Crystal  Space group  Method  Density of states N(E) averaged over approximately E$_{F}$ ± 0.2 eV [states/eV per atom]
SrAuP  I-4m2  AM05  0.192
Pd$_{5}$Ag$_{4}$  I4/mmm  OFR2  0.537